Ti5Sn3O in P6_3/mcm
functional: r2SCAN
shear modulus: 70 GPa
Young's modulus: 177 GPa